4H-SiC (space group P63mc), Sb on Si's site, 4H polytype, hexagonal (h) Si site, charge +1, no free-carrier scattering, 1e20 defects/cm³, 300 K, relaxation-time approximation by HSE06 (partly with r2SCAN force constants) + T-matrix and Boltzmann transport (remark: the same calculation in r2SCAN missed its lab check on dopants that give free carriers; the defect's scattering is probably a little low; from a small supercell, whose images affect the defect strongly) => phonon frequency (below which 50% of the heat is carried) 2.6 THz, phonon mean free path (below which 50% of the heat is carried) 1200 nm
cubic BAs, Znᵢ, q = +2, defect density 1×10²⁰ cm⁻³, RTA at 300 K, without phonon-carrier scattering by r2SCAN + T-matrix and Boltzmann transport (remark: this method missed its lab check on dopants that give free carriers) => phonon frequency (below which 50% of the heat is carried) 2.2 THz, phonon mean free path (below which 50% of the heat is carried) 520 nm
alpha-Ga₂O₃ (space group R3̄c), P_Ga, uncharged defects at 1E20/cm3, 300 K, relaxation-time approx. by r2SCAN + T-matrix and Boltzmann transport (remark: this method missed its lab check) => phonon frequency (below which 50% of the heat is carried) 2.5 THz, phonon mean free path (below which 50% of the heat is carried) 67 nm
ZB GaAs, Mo_Ga, within the relaxation time approximation at 300 K, 1 × 10^20 defects per cm^3, each with charge +1 and 2 unpaired electrons, no scattering by free carriers by PBEsol (partly with r2SCAN force constants) + T-matrix and Boltzmann transport (remark: the same calculation in r2SCAN missed its lab check on dopants that give free carriers; the defect's scattering is probably a little low; leaves out scattering by the defect's spin or reorientation; from a small supercell, whose images affect the defect strongly) => phonon frequency (below which 50% of the heat is carried) 1.4 THz, phonon mean free path (below which 50% of the heat is carried) 220 nm
zinc-blende BP (space group F-43m), Al on B's site, neutral, 1e20 defects/cm³, 300 K, relaxation-time approximation by HSE06 (partly with r2SCAN force constants) + T-matrix and Boltzmann transport (remark: the same calculation in r2SCAN missed its lab check) => phonon frequency (below which 50% of the heat is carried) 3.6 THz, phonon mean free path (below which 50% of the heat is carried) 930 nm
BN (space group F-43m), H on N's site, charge +1, 1 unpaired electron, no free-carrier scattering, 1e20 defects/cm³, 300 K, relaxation-time approximation by HSE06 (partly with r2SCAN force constants) + T-matrix and Boltzmann transport (remark: the same calculation in r2SCAN missed its lab check on dopants that give free carriers; the defect's scattering is probably a little low; leaves out scattering by the defect's spin or reorientation; from a small supercell, whose images affect the defect strongly) => phonon frequency (below which 50% of the heat is carried) 6.0 THz, phonon mean free path (below which 50% of the heat is carried) 310 nm
beta-Si₃N₄, Y_Si, q = -1, defect density 1×10²⁰ cm⁻³, RTA at 300 K, without phonon-carrier scattering by r2SCAN + T-matrix and Boltzmann transport (remark: this method missed its lab check on dopants that give free carriers; the defect's scattering is probably a little low; this method makes the pure crystal's conductivity far too high) => phonon frequency (below which 50% of the heat is carried) 4.0 THz, phonon mean free path (below which 50% of the heat is carried) 53 nm
C (space group Fd3̄m), Ru_C, uncharged defects at 1E20/cm3, 300 K, relaxation-time approx. by HSE06 (partly with r2SCAN force constants) + T-matrix and Boltzmann transport (remark: the same calculation in r2SCAN missed its lab check; from a small supercell, whose images affect the defect strongly) => phonon frequency (below which 50% of the heat is carried) 12 THz, phonon mean free path (below which 50% of the heat is carried) 170 nm
zinc-blende AlAs, Ru_Al, q = +1, defect density 1×10²⁰ cm⁻³, RTA at 300 K, without phonon-carrier scattering by r2SCAN + T-matrix and Boltzmann transport (remark: this method missed its lab check on dopants that give free carriers; the defect's scattering is probably a little low) => phonon frequency (below which 50% of the heat is carried) 1.8 THz, phonon mean free path (below which 50% of the heat is carried) 250 nm
c-Si, Bᵢ, q = +1, defect density 1×10²⁰ cm⁻³, RTA at 300 K, without phonon-carrier scattering by PBEsol (partly with r2SCAN force constants) + T-matrix and Boltzmann transport (remark: the same calculation in r2SCAN missed its lab check on dopants that give free carriers; from a small supercell, whose images affect the defect strongly) => phonon frequency (below which 50% of the heat is carried) 1.7 THz, phonon mean free path (below which 50% of the heat is carried) 1400 nm
B1 MgO, Ni_Mg, RTA at 300 K, 1×10^20 uncharged defects per cm³, each with 2 unpaired electrons by HSE06 (partly with r2SCAN force constants) + T-matrix and Boltzmann transport (remark: the same calculation in r2SCAN missed its lab check; leaves out scattering by the defect's spin or reorientation) => phonon frequency (below which 50% of the heat is carried) 6.2 THz, phonon mean free path (below which 50% of the heat is carried) 31 nm
ZnInGaO₄ (space group R3m), W_Ga, ordered cell, defect charge +3, defect density 1e20 cm⁻³, relaxation time approximation at 300 K, scattering by free carriers not included by HSE06 (partly with r2SCAN force constants) + T-matrix and Boltzmann transport (remark: the same calculation in r2SCAN missed its lab check on dopants that give free carriers; the defect's scattering is probably a little low; the real, disordered material conducts heat much less well) => phonon frequency (below which 50% of the heat is carried) 1.3 THz, phonon mean free path (below which 50% of the heat is carried) 230 nm
zinc-blende InP, Bi_P, uncharged defects at 1E20/cm3, 300 K, relaxation-time approx. by HSE06 (partly with r2SCAN force constants) + T-matrix and Boltzmann transport (remark: the same calculation in r2SCAN missed its lab check) => phonon frequency (below which 50% of the heat is carried) 1.7 THz, phonon mean free path (below which 50% of the heat is carried) 210 nm
2H-AlN, Ga_Al, uncharged defects at 1E20/cm3, 300 K, relaxation-time approx. by PBEsol (partly with r2SCAN force constants) + T-matrix and Boltzmann transport (remark: the same calculation in r2SCAN missed its lab check) => phonon frequency (below which 50% of the heat is carried) 3.6 THz, phonon mean free path (below which 50% of the heat is carried) 310 nm
α-Al₂O₃ (space group R3̄c), substitutional vanadium impurity at the Al site, within the relaxation time approximation at 300 K, 1 × 10^20 defects per cm^3, each with charge -1 and 3 unpaired electrons, no scattering by free carriers by HSE06 (partly with r2SCAN force constants) + T-matrix and Boltzmann transport (remark: the same calculation in r2SCAN missed its lab check on dopants that give free carriers; the defect's scattering is probably a little low; leaves out scattering by the defect's spin or reorientation) => phonon frequency (below which 50% of the heat is carried) 4.5 THz, phonon mean free path (below which 50% of the heat is carried) 57 nm
zinc-blende AlP (space group F-43m), Co on Al's site, charge -1, 3 unpaired electrons, no free-carrier scattering, 1e20 defects/cm³, 300 K, relaxation-time approximation by HSE06 (partly with r2SCAN force constants) + T-matrix and Boltzmann transport (remark: the same calculation in r2SCAN missed its lab check on dopants that give free carriers; the defect's scattering is probably a little low; leaves out scattering by the defect's spin or reorientation) => phonon frequency (below which 50% of the heat is carried) 2.5 THz, phonon mean free path (below which 50% of the heat is carried) 230 nm
monoclinic ZrO2 (space group P21/c), As on Zr's site, charge -1, no free-carrier scattering, 1e20 defects/cm³, 300 K, relaxation-time approximation by r2SCAN + T-matrix and Boltzmann transport (remark: this method missed its lab check on dopants that give free carriers; the defect's scattering is probably a little low; the host's anharmonic force constants fit less well than usual) => phonon frequency (below which 50% of the heat is carried) 2.7 THz, phonon mean free path (below which 50% of the heat is carried) 27 nm
hexagonal GaN, Liᵢ, q = +1, defect density 1×10²⁰ cm⁻³, RTA at 300 K, without phonon-carrier scattering by PBEsol (partly with r2SCAN force constants) + T-matrix and Boltzmann transport (remark: the same calculation in r2SCAN missed its lab check on dopants that give free carriers; the defect's scattering is probably a little low) => phonon frequency (below which 50% of the heat is carried) 2.3 THz, phonon mean free path (below which 50% of the heat is carried) 800 nm
wurtzite InN, vacant In lattice site, q = -3, defect density 1×10²⁰ cm⁻³, RTA at 300 K, without phonon-carrier scattering by r2SCAN + T-matrix and Boltzmann transport (remark: this method missed its lab check on dopants that give free carriers; the defect's scattering is probably a little low; a lower structure may have been missed; this charge state may not be the stable one) => phonon frequency (below which 50% of the heat is carried) 1.3 THz, phonon mean free path (below which 50% of the heat is carried) 370 nm
zinc-blende GaP (space group F4̄3m), Zr_Ga, q = +1, defect density 1×10²⁰ cm⁻³, RTA at 300 K, without phonon-carrier scattering by HSE06 (partly with r2SCAN force constants) + T-matrix and Boltzmann transport (remark: the same calculation in r2SCAN missed its lab check on dopants that give free carriers; the defect's scattering is probably a little low; from a small supercell, whose images affect the defect strongly) => phonon frequency (below which 50% of the heat is carried) 1.4 THz, phonon mean free path (below which 50% of the heat is carried) 520 nm
wurtzite ZnO, Hf_Zn, q = +2, defect density 1×10²⁰ cm⁻³, RTA at 300 K, without phonon-carrier scattering by r2SCAN + T-matrix and Boltzmann transport (remark: this method missed its lab check on dopants that give free carriers; the defect's scattering is probably a little low; the change in the bonds probably reaches beyond the atoms calculated) => phonon frequency (below which 50% of the heat is carried) 2.5 THz, phonon mean free path (below which 50% of the heat is carried) 33 nm
zinc-blende Ge₀.₅Si₀.₅, Pb_Si, ordered structure, neutral defects at 1 × 10²⁰ cm⁻³, 300 K, RTA by HSE06 (partly with r2SCAN force constants) + T-matrix and Boltzmann transport (remark: the same calculation in r2SCAN missed its lab check; the real, disordered material conducts heat much less well) => phonon frequency (below which 50% of the heat is carried) 2.6 THz, phonon mean free path (below which 50% of the heat is carried) 110 nm
bixbyite In2O3 (space group Ia-3), interstitial F, charge -1, no free-carrier scattering, 1e20 defects/cm³, 300 K, relaxation-time approximation by r2SCAN + T-matrix and Boltzmann transport (remark: this method missed its lab check on dopants that give free carriers; the defect's scattering is probably a little low) => phonon frequency (below which 50% of the heat is carried) 1.5 THz, phonon mean free path (below which 50% of the heat is carried) 120 nm